* Sc3NiAu2 (10-10) (P-3m1), 12.1 Å thick layer: mTASK work function 2.66 eV
* Ta3Ni2 (I4/mmm), (110) surface, 6.7 Å film: r²SCAN work function 4.58 eV
* BaNbRhAs2 (I-4m2), (100) surface, 12.2 Å film: WC work function 3.50 eV
* Ir8Cu (100) (I4/mmm), 4.0 Å thick layer: r²SCAN work function 4.86 eV
* MgSc2Se (11-20) (R-3m), 7.2 Å thick layer: vdW-DF2 work function 3.58 eV
* HfNi2B2 (I4/mmm), (100) surface, 5.1 Å film: HSEsol work function 4.33 eV
* PdNiAu2Sn6 (010) (P2_1/c), 12.8 Å thick layer: r²SCAN work function 4.35 eV
* Ba3In4Ge2 (010) (C2/m), 9.5 Å thick layer: HISS work function 3.49 eV
* LaZrNbN3 (100) (P2_1/m), 11.2 Å thick layer: GGA-PBEsol work function 3.03 eV
* Sc3RuCo2Sn3 (P-62m), (10-10) surface, 6.4 Å film: vdW-DF2 work function 3.51 eV
* ScCr6Ge6 (10-11) (P6/mmm), 11.5 Å thick layer: HSE (remark: doubtful: the cells may be in different spin or electronic states, so their differences needn't come from the stated change) work function 4.68 eV
* PdAl4Si (110) (I4_1/amd), 6.3 Å thick layer: r2SCAN+SOC work function 4.54 eV